We ran r²SCAN+rVV10 on TiO<sub>2</sub>:Bi,F (α-PbO<sub>2</sub> structure, 1 Bi_Ti and 1 F_O per cell of 16 f.u.) (most stable configuration found, fully relaxed cell, P1 symmetry) (remark: not checked against measurements; the α-PbO2-type cell's phonons weren't tested) and found that its shortest lattice parameter is 4.598 Å, its second-longest unit-cell edge is 4.952 Å, its largest unit cell length is 5.539 Å, its V/f.u. is 31.52 Å^3 and its max. displacement from ideal site is 0.45 Å.